Computed values

Nb2AlC(0001) on an AlInP2(112) [zincblende (110)] substrate; r2SCAN+rVV10 (remark: this method failed a lab check: work of separation); ideal work of separation 3.13 J/m²
GaSb/Ga0.25Al0.75Sb interface, coherently strained to (001)-oriented GaSb; HSE06 with spin–orbit coupling; CBM of Ga0.25Al0.75Sb relative to GaSb 0.428 eV; VBM of GaSb relative to Ga0.25Al0.75Sb 0.333 eV; theoretical Eg(GaSb) 0.589 eV; theoretical Eg(Al0.75Ga0.25Sb) 1.350 eV
Bi3Se4(0001) contact to Bi2Se3O10(110); r2SCAN+rVV10 with HSE06 band edges (remark: this method failed a lab check: a barrier's change between two metals on one substrate); p-type Schottky barrier height 3.15 eV
Cu6Sn5(110) contact to InI(111); r2SCAN+rVV10 with HSE06 band edges (remark: this method failed a lab check: a barrier's change between two metals on one substrate); n-type Schottky barrier height 0.97 eV; p-type Schottky barrier height 0.45 eV
Pt2Si(100) on a ZnSnAs2(100) substrate; r2SCAN+rVV10 (remark: this method failed a lab check: work of separation); ideal work of separation 1.66 J/m²
Ir3Zn/Al2O3 gate stack; r2SCAN (remark: a learned potential made the glass; this method failed a lab check: effective work function on HfO₂); effective gate work function φm,eff 4.327 eV
Fm-3m ZrB12(110) on Ima2 Ca2Ga2O5(010); r2SCAN+rVV10 with HSE06 band edges (remark: this method failed a lab check: a barrier's change between two metals on one substrate); n-type Schottky barrier height 0.46 eV; p-type Schottky barrier height 3.54 eV
largely disordered La3Ru/HfSiO4 gate stack, with 7 O/nm² at the interface; r2SCAN (remark: a learned potential made the glass; this method failed its lab check); effective gate work function φm,eff 3.554 eV
NbGa3(001) on a trigonal Si3N4(10-10) substrate; r2SCAN+rVV10; minimum atom–atom distance between film and substrate 1.87 Å; interface dipole (ID) -0.51 eV
PdTe(10-10) on a BaHfN2(001) substrate; r2SCAN+rVV10 (remark: this method failed a lab check: work of separation); ideal work of separation 0.96 J/m²
ZnSnSb2(100) on an InGaSb2(001) [zincblende (100)] substrate, fit 3; r2SCAN+rVV10 (remark: not checked against measurements); VBM of ZnSnSb2 relative to InGaSb2 0.05 eV; CBM of ZnSnSb2 relative to InGaSb2 0.25 eV
Cmcm TiSi2(010) on P4/mmm NbIr(110); r2SCAN+rVV10; ideal work of separation 4.73 J/m²; minimum atom–atom distance between film and substrate 2.35 Å; Φ(TiSi2) − Φ(NbIr) -0.38 eV
cubic LaAlO3(110) on a CaGe2O5(10-1) substrate; r2SCAN+rVV10; ideal work of separation 2.00 J/m²; minimum atom–atom distance between film and substrate 1.90 Å; interface dipole (ID) 1.77 eV
Cu2ZnSiTe4(110) on an Ag2SeO4(011) substrate; r2SCAN+rVV10 with HSE06 band edges; VBM of Cu2ZnSiTe4 relative to Ag2SeO4 1.45 eV; CBM of Cu2ZnSiTe4 relative to Ag2SeO4 0.30 eV
CoS2(100) on an AlInN2(100) [wurtzite (11-20)] substrate; r2SCAN+rVV10 (remark: this method failed a lab check: work of separation); ideal work of separation 2.07 J/m²
R32 Ni3Se2(10-11) on Ia-3 Gd2O3(110); r2SCAN+rVV10 (remark: this method failed a lab check: work of separation); ideal work of separation 0.86 J/m²